Compound  Symmetry  System  Method  Remark  Result
discandium carbide  P6₃mc, no. 186  -  r2SCAN meta-GGA  -  volume 17.9 A^3/atom
Ge₆SiC  R3m, no. 160  uniaxially strained by +1% along [0001]  r2SCAN+rVV10  -  electronic density of states near the Fermi level (within about 0.2 eV) 0.059 states/eV per atom; strain energy 1.187 meV/atom; uniaxial stress (tension positive) 1.930 GPa
Sn₃S₄Se₂  P3m1, no. 156  -  MACE-MPA-0+D3(BJ) (machine-learned potential)  without LO-TO splitting  highest Γ-point phonon frequency 337 cm^-1
ReMoTiS₆  Cm, no. 8  1.5 GPa  r2SCAN+D3(BJ)  -  frequency of the lowest Γ-point optical mode (negative values denote imaginary frequencies) 117.6 cm^-1
CuNiMg₂  Fm-3m, no. 225  -  PET-OMAD-S (machine-learned potential)  -  Hill-averaged shear modulus G_H 33.51 GPa; polycrystalline Young's modulus (Hill) 88.60 GPa; stiffness matrix element C11 97.40 GPa; stiffness matrix element C12 75.78 GPa; stiffness matrix element C44 68.12 GPa; Poisson's ratio (Hill) 0.322
AgIrLa₂  P2₁/m, no. 11  -  vdW-DF-C09  -  enthalpy of formation -0.49 eV atom⁻¹
Sc₂Sr₂O₅  C2/m, no. 12  -  DFT-LDA  -  hole conductivity effective mass (directional harmonic mean) 1.413 m_e
Ti₂BaSrN₄  P4mm, no. 99  -  SevenNet-l3i5 (machine-learned potential)  -  stiffness matrix element C44 36.75 GPa; Poisson's ratio (Hill) 0.317; longitudinal wave velocity of the polycrystalline aggregate 5.605 km/s; transverse elastic wave velocity in the polycrystal 2.901 km/s; Debye temperature from elastic wave velocities 387.4 K
Al₂NiFe  P4/mmm, no. 123  using the FePdAl₂ cell parameters  HSE06 hybrid DFT  without LO-TO splitting  highest Γ-point phonon frequency 360 cm^-1
Cu2HgPbS4  I-42m  -  DFT (PBEsol)  without LO-TO splitting  highest Γ-point phonon frequency 293 cm^-1
CuAl5  Pmmm  on the lattice of AgAl5  r2SCAN meta-GGA  -  bulk resistivity at room temperature 6.1 μΩ-cm
AgGeSiP3  P1  -  SG4  -  volume 19.6 A^3/atom
Zn₆CdHgSe₈  P-42m, no. 111  -  LMBJ  -  hole conductivity effective mass (directional harmonic mean) 0.402 m_e
NiSrF₆  R-3m, no. 166  (11-20) biaxial strain, ε_∥ = -4.5%, ε_⊥ = 0  MACE-MPA-0+D3(BJ) (machine-learned potential)  -  strain energy 24.48 meV/atom; mean in-plane stress σ_∥ (positive = tensile) -7.519 GPa
ZrLiAsO₅  C2/c, no. 15  -  AM05  -  volume 13.7 A^3/atom
Al₂GaN₃  I4/mmm, no. 139  -  r2SCAN meta-GGA  -  frequency of the lowest Γ-point optical mode (negative values denote imaginary frequencies) 199.8 cm^-1; lattice thermal conductivity at 300 K, averaged over x, y and z 28.77 W/m-K; κ_L (⊥ c, 300 K) 32.42 W/m-K; lattice thermal conductivity (κ_xx + κ_yy + κ_zz)/3 at 300 K with one isotope per element 28.98 W/m-K
Zn₂Mg₂Hg₃Se₇  P1, no. 1  -  DFT-LDA  doubtful: it includes the strain energy of another functional's geometry  mixing energy relative to Hg₃Zn₄Se₇ and Hg₃Mg₄Se₇ in the R3 structure 2.419 meV/atom
InBiSb₂S₆  Imm2, no. 44  -  PET-OMAD-S (machine-learned potential)  without LO-TO splitting  highest Γ-point phonon frequency 283 cm^-1
AlInTi₂  I-4m2, no. 119  -  r2SCAN meta-GGA  -  bulk resistivity at room temperature 33.7 μΩ-cm
ScZrGa  P4/nmm  -  r2SCAN+D3(BJ)-ATM  -  electronic density of states near the Fermi level (within about 0.2 eV) 0.705 states/eV per atom
Sc₄Sb₃As  Pm-3m, no. 221  -  DFT (PBEsol)  -  theoretical energy band gap 0.00 eV
CsPdO6Cl  P312  -  r2SCAN meta-GGA  doubtful: two programs disagree under PBEsol  CBM effective mass 2.46 m_e
Sc2CF2  R-3m  +0.75% biaxial strain in the (0001) plane  rVV10  -  volume 13.4 A^3/atom
Zn₂SSe  P3m1, no. 156  +1% equibiaxial strain in (0001)  PET-OMAD-S (machine-learned potential)  -  volume 21.1 A^3/atom
Cd3Hg2Se4Te  Cm  -  vdW-DF3-opt1  doubtful: it includes the strain energy of another functional's geometry  enthalpy of formation -0.35 eV atom⁻¹
Ga₂AgAu₂Y  P-3m1, no. 164  -  r2SCAN meta-GGA  -  electronic density of states near the Fermi level (within about 0.2 eV) 0.441 states/eV per atom; Drude plasma energy ħω_p averaged over directions 6.012 eV; bare in-plane plasma frequency ω_p,ab 6.186 eV; free-carrier plasma energy in the c direction 5.646 eV; (ρλ)_avg over directions 11.05 10⁻¹⁶ Ω m²; in-plane ρ_0 × λ (⊥ c) 10.69 10⁻¹⁶ Ω m²
Rb₄Br₃I  Cmmm, no. 65  -  GAM  doubtful: it includes the strain energy of another functional's geometry  enthalpy of formation -1.72 eV atom⁻¹
SnGe₃Te₄  R3m, no. 160  -  HSE06 hybrid DFT  -  volume 29.2 A^3/atom
Ag3HF2  P-3m1  -  r2SCAN meta-GGA  -  electronic density of states near the Fermi level (within about 0.2 eV) 0.071 states/eV per atom
Heusler InNi₂Zr  -  -  PET-OMat-S (machine-learned potential)  -  frequency of the lowest Γ-point optical mode (negative values denote imaginary frequencies) 96.87 cm^-1
MoTiC  R-3m, no. 166  -  HISS  -  theoretical energy band gap 0.00 eV
RhAu₃  Pm-3m, no. 221  -  DFT-LDA  doubtful: it includes the strain energy of another functional's geometry  enthalpy of formation 0.18 eV atom⁻¹